Simulation summary

compound & symmetry & system & theory & remark & result & expt. \\
\hline
Bi3SbS4Br4 & P1 & (100) in-plane biaxial strain of +2.4% & r²SCAN+D3(BJ) & without LO-TO splitting & highest-frequency Γ mode without LO–TO splitting 323 cm-1 & - \\
BaAu2O4 (barium gold oxide) & I41/a & - & r²SCAN+D3(BJ)-ATM & without LO-TO splitting & highest-frequency Γ mode without LO–TO splitting 628 cm-1 & - \\
AgZn2AlSe4 (silver zinc aluminum selenide) & I-42m & - & DFT (PBEsol) & - & CBM effective mass 0.10 m_0 & - \\
diniobium carbide & P-3m1 & - & OFR2 & - & calculated band gap 0.0 eV & NbC0.5 (alloy, orthorhombic): band gap = 0 eV (a metal, no gap) \\
BeMg3SeTe3 & P3m1 & - & PET-MAD-S 1.6 (machine-learned potential) & - & G_VRH 16.88 GPa; Hill-averaged Young's modulus 44.55 GPa; elastic constant C11 63.78 GPa; elastic constant C12 30.09 GPa; elastic constant C13 25.38 GPa; elastic constant C33 82.77 GPa & - \\
PtPd2Si4 (platinum palladium silicide) & R-3m & pressure: 3 GPa & DFT (PBEsol) & - & mean atomic volume 15 Å³ per atom & - \\
Ti4ZrMo3C4 & R3m & - & vdW-DF-C09 & - & electronic DOS in a window of about ±0.4 eV centered on the Fermi energy 0.854 states/eV per atom & - \\
Co-Hf-Ga compound Co4HfGa3 & Im-3m & - & hybrid DFT (HSE06) & doubtful & formation energy referenced to the Pm-3m phases of CoGa and CoHf -32.38 meV/atom & - \\